mitrofanovite Pt₃Te₄ (10-11) surface, 10.3 Å film | PBEsol (remark: doubtful: it includes the strain energy of another functional's geometry) | surface energy σ: 0.96 J/m²
Hf₆CN₅ (100) surface [#12], 20.3 Å film | r²SCAN | surface energy σ: 1.54 J/m²
Sn₂GePb (11-20) surface [#156], 9.2 Å film | PBEsol (remark: doubtful: it includes the strain energy of another functional's geometry) | surface energy σ: 0.37 J/m²
PbZnSSe (10-10) surface [#186], 6.8 Å film | r²SCAN | surface energy σ: 0.15 J/m²
NiAs-type CrTe (10-10) surface, 10.5 Å film | CHGNet 0.3.0 (machine-learned potential) | surface energy σ: 0.16 J/m²
Fe₃Co₂Ni (110) surface [#123], 8.0 Å film | EAM (force field) | surface energy σ: 1.69 J/m²
AlB₂N₃ (100) surface [#44], 4.1 Å film | LAK (remark: doubtful: it includes the strain energy of another functional's geometry) | surface energy σ: 2.13 J/m²
B1 CsI (001) surface, 11.7 Å film | r²SCAN | surface energy σ: 0.08 J/m²
Al₅PAs₃Sb (11-20) surface [#160], 4.1 Å film | PET-MAD-S 1.6+D3(BJ) (machine-learned potential) | surface energy σ: 0.75 J/m²
CuInTe2 [I-42d], (110) surface, 6.5 Å film | PBEsol | surface energy σ: 0.36 J/m²
In5P3Sb2 [R3m], (11-20) surface, 6.5 Å film | PBE (remark: doubtful: it includes the strain energy of another functional's geometry) | surface energy σ: 0.43 J/m²
PtSn₄ (110) surface [#68], 11.2 Å film | r²SCAN (remark: doubtful: it includes the strain energy of another functional's geometry) | surface energy σ: 0.64 J/m²
L12 ScPd₃ (111) surface, 9.1 Å film | PBEsol | surface energy σ: 1.77 J/m²
hcp Tc [P63/mmc], (10-10) surface, 11.8 Å film | PBE (remark: doubtful: it includes the strain energy of another functional's geometry) | surface energy σ: 2.49 J/m²
alpha-Bi₂O₃ (010) surface, 4.0 Å film | PBE+D4 (remark: doubtful: it includes the strain energy of another functional's geometry) | surface energy σ: 0.49 J/m²
rutile MoO2 [P42/mnm], (100) surface, 7.0 Å film | PBE (remark: doubtful: the run may have ended in a false, metastable or unconverged electronic or spin state) | surface energy σ: 1.25 J/m²
VNbC₂ (110) surface [#123], 6.5 Å film | SevenNet-0 (machine-learned potential) | surface energy σ: 1.48 J/m²
VRuN (100) surface [#119], 4.0 Å film | MACE-MPA-0 (machine-learned potential) | surface energy σ: 1.40 J/m²
CaMgO₄ (001) surface [#14], 10.3 Å film | PBEsol | surface energy σ: 0.68 J/m²
Pb3Se2Te [P21/m], (010) surface, 4.4 Å film | r²SCAN (remark: doubtful: it includes the strain energy of another functional's geometry) | surface energy σ: 0.24 J/m²
Mg₃ZnO₄ (110) surface [#123], 10.6 Å film | r²SCAN+D4 | surface energy σ: 1.15 J/m²
BeZn₂SSe₂ (11-20) surface [#156], 5.7 Å film | PBEsol | surface energy σ: 0.39 J/m²
AgSe (110) surface [#216], 8.4 Å film | MACE-MPA-0 (machine-learned potential) | surface energy σ: 0.17 J/m²
zincblende AlAs (110) surface, 4.1 Å film | PBE | surface energy σ: 0.57 J/m²